DFT results

PET-MAD-S 1.6 (machine-learned potential) run on PtK2SeS (Pmmn), (2+2) SL finished: incompressibility = 34 GPa
PET-OMat-S (machine-learned potential) run on ordered Ta1.5Nb1.5CN2 (Pmm2), (1+1) SL finished: incompressibility = 310 GPa
EAM (force field) run on Ni4PtCuFe2 (P2/m), (1+1) SL finished: incompressibility = 164 GPa
Stillinger-Weber (force field) run on Zn3Hg2CdS6 (Cm) finished: incompressibility = 84 GPa
SevenNet-0 (machine-learned potential) run on Cd2ZnS2Te (Imm2) finished: incompressibility = 47 GPa
MACE-MPA-0 (machine-learned potential) run on MgCu2Si (P63/mmc) finished: incompressibility = 91 GPa
MACE-MPA-0 (machine-learned potential) run on Zr3CN (R32) finished: incompressibility = 186 GPa
MACE-MPA-0 (machine-learned potential) run on Cu6PdRhN2 (P4/mmm), 1 + 1 superlattice finished: incompressibility = 150 GPa
LDA run on HfSeS (P3m1), (1+1) SL finished: incompressibility = 40 GPa
MACE-MPA-0 (machine-learned potential) run on Ni2PtRuSi2Ge2 (P1), (2+2) SL finished: incompressibility = 153 GPa
Stillinger-Weber (force field) run on ZnCd2Se2Te (Imm2) finished: incompressibility = 55 GPa
PET-OMat-S+D3(BJ) (machine-learned potential) run on Al2B2N2AsP (P-6m2), (1+1) SL finished: incompressibility = 87 GPa